Compound	Case	Functional	Remark	Isotropic part of the ¹³⁹La hyperfine tensor [MHz]	Anisotropic ¹³⁹La hyperfine coupling constant b (A∥ = a + 2b) [MHz]
hexagonal La2O3	lanthanum-site zinc, charge +2, spin 3/2, about C3v symmetry, nucleus: La with 7 O at 2.35 to 2.80 Å, 2.77 Å from the atom with the most spin, mean of 6 alike	r2SCAN on HSE06 geometries	a lower, rearranged state exists; the ground state is unsure; the isotropic part lacks core polarization	-5.62	-0.55